Within DFT (LDA), zinc-blende gallium monophosphide [F-43m] is found to have a bulk modulus B0 of 90 GPa. Experiment gives it a bulk modulus of 88.7 GPa (zincblende).

SrZrO2 [R3m] was studied in MACE-MPA-0 (machine-learned potential), where its bulk modulus B0 equals 97 GPa.

Within PET-OMat-S+D3(BJ) (machine-learned potential), SnPtS4 [C2/m] is found to have a bulk modulus B0 of 44 GPa.

ordered PbS0.25Se0.5Te0.25 [C2/m] was studied in MACE-MPA-0 (machine-learned potential), where its bulk modulus B0 equals 42 GPa.

ordered Hf0.5Zr0.5Si0.5Ge0.5O4 [I-4m2] was studied in DFT (LDA), where its bulk modulus B0 equals 233 GPa.

Within PET-OMAD-S (machine-learned potential), ordered Ta0.75Nb0.25P [C2] is found to have a bulk modulus B0 of 196 GPa.

Within Stillinger-Weber (force field), Cd2ZnTe3 [Pm] is found to have a bulk modulus B0 of 46 GPa.

CoPt [Pmma] was studied in MEAM (force field), where its bulk modulus B0 equals 225 GPa.

Within DFT-PBEsol, ordered Ba0.5Sr0.5F2 [R-3m] is found to have a bulk modulus B0 of 70 GPa.

Within PET-OMat-S+D3(BJ) (machine-learned potential), MoW2Se3Te3 [Cm] is found to have a bulk modulus B0 of 56 GPa.

ordered In0.6Al0.4P [I-4m2] was studied in PET-OMAD-S (machine-learned potential), where its bulk modulus B0 equals 72 GPa.

Within PET-MAD-S 1.6 (machine-learned potential), SnGeSi6C8 [Cm] is found to have a bulk modulus B0 of 194 GPa.

Within MACE-MPA-0 (machine-learned potential), La2Si3N4O3 [P-421m] is found to have a bulk modulus B0 of 158 GPa.

Within MACE-MPA-0 (machine-learned potential), zinc-blende aluminium antimonide is found to have a bulk modulus B0 of 54 GPa. Experimentally, it has a bulk modulus of 58 GPa (zincblende).

Na3S2O [P3] was studied in DFT-PBE (remark: doubtful: the cell is unstable against strain in DFT), where its bulk modulus B0 equals 30 GPa.

Within PET-OMAD-S+D3(BJ) (machine-learned potential), Hf3SeS5 [P31m] is found to have a bulk modulus B0 of 47 GPa.